First-principles data

Tl2SbBi [P-4m2, #115] by DFT-PBEsol (remark: without LO-TO splitting) -> highest optical phonon frequency at Γ 134 1/cm
Si2CN4 [Aea2], +0.5% uniaxial strain along [010] by hybrid DFT (HSE06) -> electron band mass 0.92 mₑ
Hf2TlC [P63/mmc], -1.5% uniaxial strain along [0001] by DFT-PBEsol -> density of states within about 0.2 eV of the Fermi energy 0.252 states/eV per atom, elastic strain energy 3.465 meV per atom, uniaxial stress (+ tensile, − compressive) -3.701 GPa
Ga4Ni3CoIr4Fe2Hf2 [Fmm2, #42] by DFT-PBEsol -> E_form -0.47 eV atom⁻¹